* NbWSSe3 (P3m1), +1% biaxial strain in the (0001) plane: vdW-DF N(E) within ~0.2 eV of EF 0.512 states/eV per atom
* Fe₃Co₂Ni (P4/mmm, #123): PBE N(E) within ~0.2 eV of EF 1.057 states/eV per atom, spin polarisation of the electronic states near the Fermi level -70.10 %, highest spin moment of any atom 2.824 μ_B
* Ca₂FeO₃Cl, nanosheet, strained +1% along both in-plane axes: PBE N(E) within ~0.2 eV of EF 0.321 states/eV per atom, spin polarisation of the electronic states near the Fermi level -69.22 %, highest spin moment of any atom 3.456 μ_B, average in-plane stress (tensile positive) 2.901 N/m
* Ag₂CuSn (Pmn2₁, #31), at a pressure of 12 GPa: PBEsol N(E) within ~0.2 eV of EF 0.231 states/eV per atom
* ordered Hf₀.₅Ti₀.₅N (P-6m2, #187), uniaxially strained by +1% along [1-100]: PBE N(E) within ~0.2 eV of EF 0.283 states/eV per atom, E(ε) − E(0) 1.518 meV atom⁻¹, uniaxial stress (+ tensile, − compressive) 4.448 GPa
* Nb2Ge (P-3m1): r2SCAN N(E) within ~0.2 eV of EF 0.520 states/eV per atom, mean Fermi velocity ⟨vF⟩ 5.339 10⁵ m/s
* TaCrN2 (P4/mmm): revTPSS N(E) within ~0.2 eV of EF 0.448 states/eV per atom, spin polarisation of the electronic states near the Fermi level 9.89 %, highest spin moment of any atom 2.502 μ_B
* Sc₂PI (Fmmm, #69), at a pressure of 3 GPa: LDA N(E) within ~0.2 eV of EF 0.622 states/eV per atom
* TaSi₃C₂Ge₂ (P3m1, #156): GFN1-xTB (tight binding) N(E) within ~0.2 eV of EF 0.547 states/eV per atom, G_VRH 27.31 GPa, VRH Young's modulus 75.29 GPa, elastic tensor component C11 123.9 GPa, elastic tensor component C12 66.04 GPa, elastic tensor component C13 100.8 GPa
* GdScTe₂ (R-3m, #166), uniaxially strained by +1.6% along [1-100]: PBE (remark: doubtful) N(E) within ~0.2 eV of EF 1.008 states/eV per atom, spin polarisation of the electronic states near the Fermi level -44.46 %
* Ti₂CoCu (P4/mmm, #123): BLYP N(E) within ~0.2 eV of EF 1.294 states/eV per atom, spin polarisation of the electronic states near the Fermi level -1.23 %
* ordered Ta₀.₅Nb₀.₅N (Pmma, #51), uniaxially strained by -1% along [010]: LAK N(E) within ~0.2 eV of EF 0.141 states/eV per atom
* ReSTe (P-6m2, #187), at a pressure of 4 GPa: LDA N(E) within ~0.2 eV of EF 0.839 states/eV per atom
* WRu₂Co (P4/mmm, #123): PBE N(E) within ~0.2 eV of EF 0.867 states/eV per atom, mean Fermi velocity ⟨vF⟩ 3.919 10⁵ m/s
* SnGe (Fmmm): WC N(E) within ~0.2 eV of EF 0.405 states/eV per atom, mean Fermi velocity ⟨vF⟩ 8.799 10⁵ m/s
* ordered TaGe₀.₅Si₁.₅ (Amm2, #38): PBE N(E) within ~0.2 eV of EF 0.283 states/eV per atom
* L12 AgPt3 (Pm-3m), -4.5% uniaxial strain along [001]: PW91 N(E) within ~0.2 eV of EF 0.903 states/eV per atom, mean Fermi velocity ⟨vF⟩ 4.182 10⁵ m/s
* PtPdSi₂ (Pmn2₁, #31), +1.6% (100) biaxial strain: PBEsol N(E) within ~0.2 eV of EF 0.248 states/eV per atom, E(ε) − E(0) 4.752 meV atom⁻¹, mean in-plane normal stress in the tension-positive convention 3.178 GPa
* Ni2InSb (Fm-3m), at 4 GPa: r2SCAN N(E) within ~0.2 eV of EF 0.458 states/eV per atom, mean Fermi velocity ⟨vF⟩ 4.679 10⁵ m/s
* platinum silicide (Pm-3m, #221): RPBE N(E) within ~0.2 eV of EF 0.359 states/eV per atom, mean Fermi velocity ⟨vF⟩ 9.080 10⁵ m/s
* Ag₅CuSn₂ (Pmm2, #25), -1% (100) biaxial strain: PBE N(E) within ~0.2 eV of EF 0.289 states/eV per atom, mean in-plane normal stress in the tension-positive convention -0.971 GPa
* HfTa₃C₂O₂ (P3m1, #156), fixed HfTa₃C₂N₂ cell: PBE N(E) within ~0.2 eV of EF 0.705 states/eV per atom
* CoNiZnSn (P4mm), +2.4% biaxial strain in the (001) plane: PBEsol N(E) within ~0.2 eV of EF 0.616 states/eV per atom, spin polarisation of the electronic states near the Fermi level 4.62 %, highest spin moment of any atom 0.625 μ_B
* LaRh₅ (P6/mmm, #191), fixed LaCo₅ cell: LDA N(E) within ~0.2 eV of EF 0.910 states/eV per atom